First-principles data

As measured, Cu3Ge (ε1 (orthorhombic), Pmmn) has a work function of 4.47 eV (film, epitaxial on c-plane sapphire, twinned, average over surface, KPFM). When the (001) surface of epsilon1-Cu3Ge [Pmmn] (13.5 Å film) is calculated with PBEsol, the electron work function is 4.62 eV.
We ran HSEsol on Pt₇Ag₂(0001) [P-31m, trigonal] (film thickness 20.7 Å) and found that its electron work function is 5.84 eV.
We ran SCAN on the (100) surface of RuAl2 [Fddd] (10.6 Å film) and found that its electron work function is 4.66 eV.
We ran HISS on Sc₂C(11-20) [R-3m, rhombohedral] (film thickness 13.2 Å) and found that its electron work function is 2.88 eV.